Simulation summary

glassy TaZrHfOx (Ta:Zr:Hf = 50:33:17) by r²SCAN+rVV10 (remark: a learned potential made the glass) -> gravimetric density 7.418 g/cm³, Young's modulus of elasticity 107 GPa, avg. CN of cations 6.08, bond length averaged over all bonds 2.053 Å, energy of formation -3.33 eV atom⁻¹
amorphous Al68Lu32 oxide by r²SCAN+rVV10 (remark: a learned potential made the glass) -> gravimetric density 5.558 g/cm³, Young's modulus of elasticity 136 GPa, avg. CN of cations 5.03, bond length averaged over all bonds 1.983 Å, energy of formation -3.41 eV atom⁻¹
glassy ZnZrInOx (Zn:Zr:In = 42:30:28) by r²SCAN+rVV10 (remark: a learned potential made the glass) -> gravimetric density 5.890 g/cm³, Young's modulus of elasticity 111 GPa, avg. CN of cations 5.20, bond length averaged over all bonds 2.085 Å, energy of formation -2.37 eV atom⁻¹
glassy SiBaTiBOx (Si:Ba:Ti:B = 75:10:9:6) by r²SCAN+rVV10 (remark: a learned potential made the glass) -> gravimetric density 2.665 g/cm³, Young's modulus of elasticity 53.7 GPa, avg. CN of cations 4.30, bond length averaged over all bonds 1.845 Å, energy of formation -3.01 eV atom⁻¹
amorphous Ge15S85 by r²SCAN+rVV10 (remark: a learned potential made the glass) -> gravimetric density 2.319 g/cm³, Young's modulus of elasticity 10.5 GPa, mean coordination 2.30, bond length averaged over all bonds 2.154 Å, energy of formation -0.0786 eV atom⁻¹
glassy ZrHfAlOx (Zr:Hf:Al = 41:32:27) by r²SCAN+rVV10 (remark: a learned potential made the glass) -> gravimetric density 6.384 g/cm³, Young's modulus of elasticity 141 GPa, avg. CN of cations 6.00, bond length averaged over all bonds 2.054 Å, energy of formation -3.57 eV atom⁻¹
amorphous Fe55B19P18Zr8 by r2SCAN meta-GGA (remark: a learned potential made the glass) -> gravimetric density 6.536 g/cm³, mean coordination 11.0, bond length averaged over all bonds 2.489 Å, energy of formation -0.215 eV atom⁻¹
glassy AlPOx (Al:P = 75:25) by r²SCAN+rVV10 (remark: a learned potential made the glass) -> gravimetric density 2.916 g/cm³, Young's modulus of elasticity 110 GPa, avg. CN of cations 4.39, bond length averaged over all bonds 1.739 Å, energy of formation -3.00 eV atom⁻¹
melt-quenched amorphous Fe–Y–B (68 at.% Fe, 20 at.% Y and 12 at.% B) by r2SCAN meta-GGA (remark: a learned potential made the glass) -> gravimetric density 6.324 g/cm³, mean coordination 11.7, bond length averaged over all bonds 2.708 Å, energy of formation 0.0779 eV atom⁻¹
glassy InHfAlOx (In:Hf:Al = 57:25:18) by r²SCAN+rVV10 (remark: a learned potential made the glass) -> gravimetric density 6.912 g/cm³, Young's modulus of elasticity 115 GPa, avg. CN of cations 5.53, bond length averaged over all bonds 2.084 Å, energy of formation -2.56 eV atom⁻¹
glassy SnZnGeOx (Sn:Zn:Ge = 66:18:16) by r²SCAN+rVV10 (remark: a learned potential made the glass) -> gravimetric density 6.129 g/cm³, Young's modulus of elasticity 115 GPa, avg. CN of cations 5.47, bond length averaged over all bonds 2.025 Å, energy of formation -1.72 eV atom⁻¹
glassy ZnMgGaAlOx (Zn:Mg:Ga:Al = 57:20:14:9) by r²SCAN+rVV10 (remark: a learned potential made the glass) -> gravimetric density 4.730 g/cm³, Young's modulus of elasticity 104 GPa, avg. CN of cations 4.29, bond length averaged over all bonds 1.959 Å, energy of formation -2.04 eV atom⁻¹